Computed values

| crystal | system | functional | remark | decrease in IR intensity per cell (single-line equivalent, matched by peak height) [km/mol] |
|---|---|---|---|---|
| amorphous InGaZnO4 with 6.9 OH per nm² | loss peak (mostly the O-H stretch of weakly hydrogen-bonded OH bonded to Ga) in the infrared difference spectrum (after less before, reacting groups only, field normal to the surface, 20 cm-1 line width) of the step O-H* + SiMe3(NMe2) → O-SiMe3* + HNMe2, 1.2 nm² cell | r²SCAN+rVV10 | not checked against measurements; one small patch, and a learned potential made the glass; the product may have lower forms | 1.0 |
| otherwise hydrogen-terminated Si(111) surface | loss peak (mostly the Si-H stretch of SiH bonded to three Si) in the infrared difference spectrum (after less before, reacting groups only, field normal to the surface, 20 cm-1 line width) of the step SiHCl3(g) → SiHCl2* + Cl* (at two neighbouring top atoms (bare Si and bare Si)), 1.2 nm² cell | r²SCAN+rVV10 | not checked against measurements; the product may have lower forms | 28 |